ZrHfC2 (space group R-3m), (10-10) surface, 4.7 Å film | PET-OMat-S (machine-learned potential) | surface formation energy 3.6 J/m²
tetragonal TiAu₂ (space group I4/mmm), (001) face, 8.5 Å thick | r²SCAN (remark: doubtful: it includes the strain energy of another functional's geometry) | surface formation energy 1.7 J/m²
Cu2O (space group Pn-3m), (111) surface, 4.9 Å film | GGA-PBE (remark: doubtful: it includes the strain energy of another functional's geometry) | surface formation energy 0.7 J/m²
orthorhombic Ti₂CN (space group Pmmn), (001) face, 12.0 Å thick | PET-OMat-S (machine-learned potential) | surface formation energy 3.6 J/m²